First-principles data

According to DFT (r2SCAN), the interface between GdB2 and Ge(110) has an interface energy of 0.37 J/m². According to DFT (r2SCAN), the interface between Sm and InAs(110) has an interface energy of -2.43 J/m². According to DFT (r2SCAN), LaOs2 on AlGaAs2(110) has an interface energy of -1.03 J/m². According to DFT (r2SCAN), Be on InGaP2(001) has an interface energy of 1.41 J/m².